Calculations on an ordered monolayer of the amine C4H11N (R-NH2 → RNH2*, R = butyl) on clean niobium (110) surface with BEEF-vdW on rev-vdW-DF2 geometries (remark: this kind of calculation missed its lab check) yield a packing density with the lowest energy per molecule among 3.72, 4.34 and 5.21 of 4.34 molecules/nm².
With harmonic transition-state theory on RPBE//rev-vdW-DF2, we obtain for the reaction Ni(tmeda)Cl2* → Ni(CH3N(CH2)CH2CH2N(CH3)CH3)Cl2* + H* on Al/Ni-terminated NiAl(110) precovered with 21.9 Ni per nm² (1.64 nm² cell, tmeda: tetramethylethylenediamine) (remark: may include the slab's own magnetism; the program warned about an electronic state; may be too fast, as any rise to the separated fragments isn't counted; may be bound too weakly, as this method favours another spin) a log10 of the reactive sticking coefficient at 300 °C of -5.4.
Calculations on a C atom (in C8H20N3W; bonded to 3 H and C; one of 6 alike) of the adsorbed product of the step N-W(NtBu)2(NMe2)* + NH3 → N-W(NtBu)2(NH2)* + HNMe2 (earlier: W(NtBu)2(NMe2)2 binds at N-H and loses NMe2 as HNMe2) on β-Si₃N₄(0001) surface with 6.0 NH₂ and 6.0 NH groups per nm² (adsorption density 0.67 nm⁻²) with r2SCAN ΔSCF on r2SCAN+rVV10 geometries (remark: not checked against measurements; the product may have lower forms) yield a core-level C 1s binding-energy shift (relative to C bonded to 3 H and C in gaseous W(NtBu)2(NMe2)2) of -0.92 eV, an initial-state part of the C 1s shift (relative to C bonded to 3 H and C in gaseous W(NtBu)2(NMe2)2) of -0.14 eV and a final-state (screening) part of the C 1s shift (relative to C bonded to 3 H and C in gaseous W(NtBu)2(NMe2)2) of -0.78 eV.
Calculations on vacancy-compensated Tb-doped Pca2₁ ZrO₂, Tb on 18.8% of cation sites and vacancies on 4.69% of O sites (stress-free, Zr₂₆Tb₆O₆₁ SQS supercell, one configuration) with PBEsol (remark: not checked against measurements; the polar phase is strongly distorted; a more distorted form of the stress-free polar phase is lower) yield a B_H of 190 GPa and a G_H of 77 GPa.
With ωB97M(2) with measured sublimation enthalpies and rev-vdW-DF2's formation energy of the solid, we obtain for the reaction TiI4(g) + 7/3 SiH3CH3(g) → TiSi(s) + 4/3 SiI3CH3(g) + 3 H2(g) + CH4(g) (remark: the same calculation in ωB97M-V missed its lab check) a ΔH_298K for the reaction of -0.67 eV.
With DD-r2SCAN, we obtain for the V_{Ge}-V_{Ge} complex in Ge (germanium) (M_tot = 1 μ_B at q = -1, M_tot = 2 μ_B at q = -2) (remark: the spin is unsure; a lower electronic state was found; less sure for a partly filled level; depends on the cell's size; such values missed their lab check) a FWHM at 0 K of the luminescence from electron capture by a centre of charge -1 of 0.03 eV and a PL band width W(0 K) for hole capture by the -2 state of 0.03 eV.
With PBEsol on r2SCAN geometries, we obtain for a PKA on the W sublattice of WSe₂ (tungsten(IV) selenide) (2H stacking, CN = 6 (Se), 150-atom cell, 0 K, cell parameters from r2SCAN+rVV10, launched about 3° from a bond line but away from the bonded atom, 42° off the nearest bond, 47° to c, miss distance 1.4 Å from the Se atom 3.9 Å in front, one MD trajectory, 24.8 eV PKA) (remark: not checked against measurements) a maximum potential energy along the trajectory relative to the perfect crystal of 18.58 eV.
Calculations on an O atom (bonded to 1 Ga and 2 Zn; 3.74 Å from the defect) at interstitial H (charge -1; as a hydroxyl; nearest metals Ga at 2.4 Å, Zn at 2.4 Å, Zn at 2.8 Å, Zn at 3.0 Å and Zn at 3.1 Å) in amorphous Ga-Zn-O with Ga:Zn = 1:5 with LAK on r2SCAN geometries (remark: such values missed their lab check; a learned potential made the glass; metals trap two of the electrons, and in HSE06 such forms are almost never as stable as charge +1; includes a lasting rearrangement of the glass) yield a NQCC C_Q for ¹⁷O of 5.02 MHz.
Calculations on H at an interstitial site in amorphous In-Ga-Zn oxide (In:Ga:Zn = 1:1:2 at. ratio) (realization no. 1 of the 162-atom cell) with DD-PBE0 + transition-state theory with r2SCAN prefactors (remark: a learned potential made the glass; the activation energy is too high, to judge by measurements) yield a base-10 logarithm of the diffusivity prefactor D_0 in cm²/s in the +1 charge state, 100–400 °C of -1.3.
Calculations on Hf-substituted ZnO (P63mc, Zn-site dopant fraction 6.25%, dopant concentration 2.6×10²¹ cm⁻³) (neutral dopants in a periodic supercell, lattice constants fixed at the undoped r2SCAN values, 3m site symmetry, without SOC) with r2SCAN (remark: the same calculation in HSE06 missed its lab check; another form is close in energy, and other methods may prefer it) yield a calculated change in E_g on adding as many electrons to the undoped host in jellium of -0.115 eV, an upward shift of the absorption onset energy (pristine host, same electron density, uniform neutralising background) of 2.667 eV, a conductivity effective mass of the undoped host with an equal electron concentration in jellium of 0.705 m0 and an intraband plasma frequency of the pure host at equal electron doping with a homogeneous neutralizing background of 3.22 eV.
With optB88-vdW//rev-vdW-DF2, we obtain for *NH₂ → *NH + *H on Mo₅Si₃(110) (Si-terminated) (remark: the same calculation in rev-vdW-DF2 missed its lab check) an energy barrier for the surface reaction from the adsorbed initial state of 1.41 eV.
With PBEsol ΔSCF on HSE06 geometries, we obtain for an O atom (bonded to 2 Si at 1.62 to 1.64 Å with an angle of 138°; 2.5 Å from the defect's centre; 0.8 Å into the Si0.5Ge0.5 from the interface) at interstitial H (charge -1; 1.0 Å into the amorphous SiO2 from the interface) in a stack of SiO₂ on Si₀.₅Ge₀.₅(001) biaxially strained to the Si lattice constant (remark: atoms' shifts narrowly missed their lab check; one small model of the interface; the alloy is an ordered stand-in; includes a wider rearrangement of the stack; atoms move off their sites; includes this model's interface dipole) an O 1s core-electron binding energy shift (ΔCEBE), zeroed at the interior average of the amorphous SiO₂ film without the defect of -1.85 eV, an oxygen 1s chemical shift excluding final-state screening, referred to the average photoemission line inside the amorphous SiO₂ film without the defect of -0.50 eV and a final-state relaxation component of the oxygen 1s photoemission shift from the average line inside the amorphous SiO₂ before the defect is introduced of -1.35 eV.